compound & space group & case & theory & remark & result & experimental value \\
\hline
(010)-oriented orthorhombic indium(III) antimonide surface & #59 & 12.2-Å-thick slab & LDA & - & mean density of states in a window of roughly ±0.2 eV centred on E_F 0.512 states/eV per atom & - \\
tetragonal Al₄GaP₅ & #82 & - & GGA-PBE & - & cell parameter a 8.706 Å; lattice constant c 5.506 Å & - \\
In6SbAs5 & P31m & - & GGA-PBEsol & - & mixing energy relative to InSb and InAs in the P63mc structure 6.589 meV atom⁻¹ & - \\
hexagonal In₃Ag₂CuNi₆ & #187 & - & LDA & - & theoretical E_gap 0.00 eV & - \\
trigonal Pt₂Rh & #164 & +1.5% biaxial strain in the (0001) plane ({111} of the parent cubic lattice) & GGA-PBEsol & - & mean density of states in a window of roughly ±0.4 eV centred on E_F 1.672 states/eV per atom & - \\
(100)-oriented tetragonal indium bismuthide surface & #129 & 14.7-Å-thick slab & GGA-PBEsol & - & vacuum work function 4.14 eV & - \\
wurtzite AlP & P63mc & (10-10) surface, 16.8 Å film & PET-OMat-S (machine-learned potential) & - & surface energy 0.79 J/m^2 & - \\
MnP-type CrP & Pnma & (001) surface, 8.9 Å film & GGA-PBE & doubtful & nearest-neighbor distance averaged over all atoms 2.310 Å; separation of the film's two opposite outermost atomic planes 8.271 Å; closest atom–atom distance 2.294 Å & - \\
hexagonal W₂NbCN₂ & #187 & neutral W-on-Nb antisite defect (W_Nb), 24-atom supercell & GGA-PBE & - & mean density of states in a window of roughly ±0.4 eV centred on E_F 0.324 states/eV per atom & - \\
orthorhombic HgCd₂STe₂ & #44 & - & GGA-PBEsol & without LO-TO splitting & highest phonon wavenumber at q = 0 (without LO–TO splitting) 238 cm-1 & - \\
SnO2 & P3121 & Ga substituting for Sn, 11.1% Ga & GGA-PBE & - & cell parameter a 5.460 Å; lattice constant c 6.323 Å; avg. dopant–NN distance (4 neighbors) 1.859 Å; change in cell volume per atom -2.480 % & - \\
trigonal MoW₃S₂Se₆ & #156 & I on the S site (I_S) (next to 3 Mo), 1 in every 6 substituted & GGA-PBE & doubtful: it includes the strain energy of another functional's geometry & ΔE_sub 1.84 eV & - \\
triclinic Zn₃MgHg₂Se₆ & #1 & - & GGA-PBEsol & - & reciprocal of the direction-averaged inverse hole effective mass 0.146 m0; mixing energy relative to HgZn₂Se₃ and HgMg₂Se₃ in the Imm2 structure 4.241 meV atom⁻¹ & - \\
wurtzite MgTe & P63mc & (10-10) surface, 16.0 Å film & HSE06@PBE & - & CBM depth below vacuum 3.15 eV & - \\
(10-10)-oriented NiAs-type vanadium phosphide surface & - & 8.0-Å-thick slab & r²SCAN & doubtful: it includes the strain energy of another functional's geometry & surface energy 1.71 J/m^2 & - \\
monoclinic Ta₂InScO₈ & #8 & - & r²SCAN & - & average distance d_avg from Sc to the 7 nearest atoms 2.265 Å; average distance d_avg from In to the 7 nearest atoms 2.306 Å & - \\
cubic RbCdF3 & Pm-3m & neutral Rb vacancy, 40-atom cell, from the pure elements & LDA & doubtful: it includes the strain energy of another functional's geometry & formation energy E_f 5.78 eV & - \\
monoclinic SnGeSe₂ & #11 & ultrathin sheet, 2 monolayers & rev-vdW-DF2 & - & VBM depth below vacuum 4.87 eV & - \\
orthorhombic PtSi & Pnma & (010) surface, 9.0 Å film & GGA-PBEsol & doubtful & total density of states (TDOS) at E_F 0.340 states/eV per atom & - \\
trigonal Al₃InN₄ & #156 & Ge on the Al site (Ge_Al) (site 1 of 3), 1 in every 12 substituted & GGA-PBEsol & - & ΔE_sub 3.34 eV & - \\
monoclinic In₈Se₅S₃ & #8 & - & PBE+D3(BJ) & - & volume 27.9 Å^3/atom & - \\
(110)-oriented cubic carbon surface & #227 & H-terminated 13.8 Å slab & r²SCAN & - & film thickness t between the outermost non-hydrogen atom centers 12.54 Å; minimum interatomic distance excluding H atoms 1.521 Å & - \\
tetragonal RuZrSr₂O₆ & #123 & - & GGA-PBEsol & - & theoretical E_gap 0.00 eV & - \\
orthorhombic PdAg₂O₂ & #71 & - & PBE+D2 & doubtful: it includes the strain energy of another functional's geometry & formation enthalpy -0.25 eV/atom & - \\
TiNiSi2 & Pmn21 & (100) surface, 5.7 Å film & GGA-PBEsol & - & vacuum work function 4.49 eV & - \\
(010)-oriented orthorhombic NiSi₂P₃ surface & #44 & 11.1-Å-thick slab & PET-OMat-S (machine-learned potential) & - & surface energy 0.79 J/m^2 & - \\
(11-20)-oriented rhombohedral Li₂HCl surface & #166 & 8.3-Å-thick slab & PW91 & - & CBM depth below vacuum 1.72 eV & - \\
aluminum & - & film with its surfaces parallel to the (311) planes, thickness ≈ 11 Å, Ti substituted for the outermost Al & RPBE & doubtful & mean density of states in a window of roughly ±0.2 eV centred on E_F 0.836 states/eV per atom & - \\
monoclinic Ti₂GeSi₃ & #5 & - & SevenNet-l3i5 (machine-learned potential) & - & volume 14.6 Å^3/atom & - \\
(110)-oriented tetragonal Zn₄MgO₅ surface & #139 & 4.3-Å-thick slab & r²SCAN+D3(BJ)-ATM & - & theoretical E_gap 1.62 eV & Zn0.8Mg0.2O (alloy, wurtzite, P63mc): optical gap = 3.75 eV (film, 300 K, nominal composition, Mg fraction 0.1725 by EDX, Tauc plot of absorption) \\
AlGaN₂ & - & film with its surfaces parallel to the (110) planes, around 8 Å thick, {100} surface in the parent cubic setting, substitutional Y on the outermost Al sites & GGA-PBEsol & - & nearest-neighbor distance averaged over all atoms 2.043 Å; separation of the outermost nuclei along the surface normal 7.691 Å; shortest interatomic distance between a substituted site and the remainder of the film 2.165 Å & - \\
zinc-blende aluminum nitride & - & C on the N site (C_N), 1 in every 27 substituted & AM05 & - & net spin magnetic moment per cell 0.999 μB; maximum local spin moment 0.281 μB & - \\